- 4-layer stack of BN in Ab Bc Ca Ac stacking, sites lettered from the bottom, anions in capitals: optB86b-vdW (remark: not checked against measurements) distance between neighboring atomic planes at the interface of layers 1 and 2 from the bottom 3.258 angstrom, distance between neighboring atomic planes at the interface of layers 2 and 3 from the bottom 3.251 angstrom, distance between neighboring atomic planes at the interface of layers 3 and 4 from the bottom 3.275 angstrom
- a 6-layer stack of MoS2 in AbA BcB CaC AbA BcB CaC stacking, sites lettered from the bottom, anions in capitals: optB86b-vdW (remark: not checked against measurements) distance between neighboring atomic planes at the interface of layers 1 and 2 from the bottom 3.037 angstrom, distance between neighboring atomic planes at the interface of layers 2 and 3 from the bottom 3.036 angstrom, distance between neighboring atomic planes at the interface of layers 3 and 4 from the bottom 3.036 angstrom, distance between neighboring atomic planes at the interface of layers 4 and 5 from the bottom 3.036 angstrom, distance between neighboring atomic planes at the interface of layers 5 and 6 from the bottom 3.038 angstrom